Formula & Space group & Case & Method & Result \\
\hline
V2Al5 & P4/mbm & +0.5% biaxial strain in the (001) plane & PBEsol & N(E) within ~0.4 eV of E$_{F}$ 0.603 states/eV per atom; E(ε) − E(0) 0.760 meV atom⁻¹; half-trace of the in-plane stress tensor (compression negative) 1.391 GPa \\
Br$_{6}$CsRbSn & No. 216 & - & PET-OMat-S (machine-learned potential) & polycrystalline longitudinal sound velocity 1.803 km/s; transverse wave speed c$_{T}$ in a polycrystalline solid 0.983 km/s; Debye temperature from elastic constants 96.60 K \\
Al$_{2}$LaPb$_{2}$ & No. 164 & - & SevenNet-l3i5 (machine-learned potential) & compression modulus 47 GPa \\
β-germanium nitride & - & +1.5% (0001) biaxial strain & PBEsol & E(ε) − E(0) 6.986 meV atom⁻¹; half-trace of the in-plane stress tensor (compression negative) 5.922 GPa \\
Ga$_{2}$GeTe$_{4}$ & No. 166 & P = 1.5 GPa & rev-vdW-DF2 & volume per atom 26.0 Å³/atom \\
vanadium disulfide (VS$_{2}$) & - & sheet, lattice fixed to that of TaS$_{2}$ & PBEsol & lowest optical-branch frequency at the BZ center (negative for an imaginary mode) 87.22 cm-1 \\
Ge$_{3}$Si & No. 160 & -3% (10$\bar{1}$0) biaxial strain & PBEsol & theoretical minimum direct band gap 0.217 eV \\
GeSi$_{3}$Ti$_{2}$Zr$_{2}$ & No. 6 & - & LDA & volume per atom 15.9 Å³/atom \\